Calculated properties

At the vdW-DF3-opt2 level, monoclinic Cs-Rb-Ag-Bi compound CsRbAgBi (P2_1/m) (remark: doubtful: it includes the strain energy of another functional's geometry) shows a heat of formation of -0.35 eV atom⁻¹.
At the DFT-HSE06 level, Ba2IrPtSe6 (Fm-3m) (remark: doubtful: it includes the strain energy of another functional's geometry) shows a heat of formation of -0.69 eV atom⁻¹.
According to TPSS, tetragonal Sr3Ge2O7 (I4/mmm) (-3% [110] uniaxial strain) has a computed E_g of 1.93 eV.
At the DFT-PBEsol level, Ti4CuAl (P4/mmm) shows a heat of formation of -0.19 eV atom⁻¹.
According to DFT-r2SCAN, orthorhombic scandium titanium arsenide ScTi2As (Cmcm) has a magnetization M of 0.40 μB/atom.
According to DFT-PBEsol, orthorhombic Cr4Cu2CN (Pmm2) (+1.5% [001] uniaxial strain) (remark: doubtful) has a longest C bond length in the first coordination shell of 1.978 angstrom and a mean ε_trans of -0.275 %.
At the DFT-r2SCAN level, B3Al5Sb7As (R3m) shows a calculated density of 4.646 g/cm^3, an average nearest-neighbor distance of 2.429 angstrom, an a-axis lattice constant of 4.077 angstrom, a unit cell dimension c of 81.54 angstrom and an avg. NN distance at the B site (4 neighbors) of 2.417 angstrom.
At the TASK level, trigonal barium lead niobium oxide Ba3Pb2Nb4O15 (P3m1) (remark: doubtful) shows an electron effective mass of 1.07 mₑ.
According to SCAN+rVV10, ZrS2O6 (P-3m1) has a cell volume per atom of 14.2 Å³ per atom.
At the r2SCAN+rVV10 level, trigonal Ge3Si5C8 (P3m1) shows a N(E) within ~0.4 eV of E_F of 0.197 states/eV per atom.
At the DFT-PBEsol level, tetragonal Rb2CaF2I2 (I4/mmm) shows a hole effective mass m_h* harmonically averaged over directions of 0.923 mₑ, a VRH shear modulus G of 13.05 GPa, a polycrystalline Young's modulus (Hill) of 32.30 GPa, a c11 of 48.34 GPa and a c12 of 27.44 GPa.
According to DFT-PBEsol, Ca2AgBiS4 (P2/m) has a shear sound speed (polycrystalline) of 2.440 km/s and a Θ_D (elastic) of 289.3 K.